Simulation summary

According to r2SCAN+rVV10, triclinic BaAg₂VSe₃S [P1] has a mean Bader basin volume (Ag) of 21.3 Å³, a mean Bader basin volume (Ba) of 26.7 Å³, a mean Bader basin volume (V) of 11.1 Å³, a mean Bader basin volume (Se) of 31.0 Å³ and a mean Bader basin volume (S) of 27.8 Å³.
At the r²SCAN level, tetragonal Y₂AgAu₄Al₃ [P4̄m2] shows an electrons per atom (filled shells, Y 4d) of 2.0, a band centre from the Fermi level (filled shells, Y 4d) of -2.37 eV, an electrons per atom (filled shells, Ag 4d) of 9.8, a band centre from the Fermi level (filled shells, Ag 4d) of -4.93 eV, an electrons per atom (filled shells, Au 5d) of 9.6 and a band centre from the Fermi level (filled shells, Au 5d) of -5.43 eV.
At the r2SCAN+rVV10 shifted to the HSE06 gap level, trigonal Cs₂CeHoSe₄ [P3̄m1] shows a refractive index at 589 nm (across c) of 2.18 and a refractive index at 589 nm (along c) of 2.10.
According to r2SCAN+U, CaMn(BO3)2 [R-3] has a formation energy of -2.7 eV/atom.
At the r²SCAN level, cubic WFeRuZn [F4̄3m] shows a calculated band gap of 0.0 eV.
According to r²SCAN, monoclinic MnCu₂Au₆ [C2/m] has a largest spin moment within a sphere of 4.19 μB.
According to r²SCAN, orthorhombic Mg₂FeCoGe₂ [Ibam] has an elastic constant (C11) of 144 GPa, an elastic constant (C12) of 50.1 GPa, an elastic constant (C13) of 34.0 GPa, an elastic constant (C22) of 154 GPa, an elastic constant (C23) of 55.4 GPa and an elastic constant (C33) of 164 GPa.
At the r2SCAN+rVV10 level, cubic In₃GaBi₄ [P4̄3m] shows a colour CIELAB (L*) of 79, a colour CIELAB (a*) of 1, a colour CIELAB (b*) of 4 and a colour CIELAB (C*) of 4.
According to r²SCAN, hexagonal YPd₆As₄ [P6̄m2] has a permittivity at 633 nm (ε1) of -2.3 and a permittivity at 633 nm (ε2) of 13.
According to r²SCAN, Cu6OF11 [P1] has a hole mass (at 13° from c) of 12 m_e, a hole mass (at 16° from the normal to the ac plane) of 17 m_e and a hole mass (at 10° from the normal to the bc plane) of 42 m_e.
At the r2SCAN+U level, monoclinic Cu₅(SeO₃)₄Cl₂ [P2₁/c] shows a magnetic moment of 0.0 μB/atom.
According to r²SCAN, hexagonal Lu₃(SeO₃)₄F [P6₃] has a distance to the next valence band of 0.00 eV.
At the r²SCAN level, the Mössbauer signal from 155Gd nuclei in triclinic NaGd(SeO₄)₂ [P1̄] shows an isomer shift against a source in SmPd3 (Gd) of 0.63 mm/s, a quadrupole coupling (Gd) of 6.67 mm/s, a field gradient Vzz (Gd) of 15.2 ×10²¹ V/m² and a field gradient's asymmetry (Gd) of 0.65.
According to r²SCAN, Y2IrCu [P21/m] has a formation energy of -0.6 eV/atom.
According to r2SCAN+rVV10, monoclinic Cs₂SnBr₄Cl₂ [C2/m] has a formation energy of -1.6 eV/atom.
According to r2SCAN+rVV10, CaIn2UTe4 [P2/m] has a states at Fermi level with spin-orbit coupling of 0.34 per eV per atom.
According to r²SCAN, hexagonal LaNi₂Au₃ [P6/mmm] has a states at Fermi level with spin-orbit coupling of 0.29 per eV per atom.
At the r2SCAN+rVV10 level, K(H2S)(SH) [Cmc21] shows an electrons per atom (filled shells, K 3p) of 6.0, a band centre from the valence band top (filled shells, K 3p) of -12.86 eV, an electrons per atom (filled shells, H 1s) of 0.7, a band centre from the valence band top (filled shells, H 1s) of -5.87 eV, an electrons per atom (filled shells, S 3p) of 4.8 and a band centre from the valence band top (filled shells, S 3p) of -2.06 eV.
According to r²SCAN, monoclinic BaZn₂H₆ [C2/m] has an electron effective mass of 0.41 m_e.
According to r2SCAN+U shifted to the HSE06 gap, tetragonal MnSnO₄ [I4₁md] has a refractive index at 589 nm (across c) of 2.52 and a refractive index at 589 nm (along c) of 2.58.
According to r²SCAN, hexagonal Sr₆CrN₅ [P6₃/mcm] has a hole mass (in the ab plane) of 39 m_e and a hole mass (along c) of 34 m_e.
According to r2SCAN + SOC, trigonal K₄H₃Br [P3̄m1] has a valence spin splitting of 0.00 meV, a valence spin splitting coefficient α of 0.00 eV Å, a conduction spin splitting of 0.00 meV and a conduction spin splitting coefficient α of 0.00 eV Å.
At the r²SCAN level, orthorhombic Sr₅YZn₆ [Cmmm] shows a permittivity at 633 nm (ε1) of -3.3 and a permittivity at 633 nm (ε2) of 12.
At the r2SCAN+rVV10 level, monoclinic Sc₆Bi₅Te [C2/m] shows a mean Bader charge (Sc) of 1.55 e, a mean Bader charge (Bi) of -1.58 e and a mean Bader charge (Te) of -1.41 e.